First-principles data

Calculations on monoclinic LaTaO4 (001) covered by monoclinic Pd5B2 (100) with r2SCAN+rVV10 with HSE06 band edges (remark: this method failed a lab check: a barrier's change between two metals on one substrate) yield an electron injection barrier of 1.51 eV and a hole injection barrier of 3.48 eV.
Calculations on Ti3AlC2 deposited on AlGaN2 (10-10) with r2SCAN with HSE06 band edges (remark: this method failed its lab check) yield an electron injection barrier of 1.74 eV and a hole injection barrier of 2.44 eV.